[r²SCAN] ZrNiSiAs (P4/nmm, #129): volume = 15.6 Å³ per atom